amorphous SiO2 of low density, one He atom; rev-vdW-DF2 on r²SCAN+rVV10 geometries (remark: not checked against measurements; the glass is a bond-switching model; in some cells what the saddle joins is unconfirmed, or the top is approximate, as no saddle converged); median percolation barrier for permeation through 5 glass cells, each measured from the free gas: -0.02 eV; activation energy for diffusion, from the most stable site to the top of the easiest path through the glass (median of 5 cells): 0.03 eV